DFT results

At the PET-OMat-S (machine-learned potential) level, Mo3W5N8 (Cm) (remark: without LO-TO splitting) shows a top zone-centre optical mode of 651 cm⁻¹.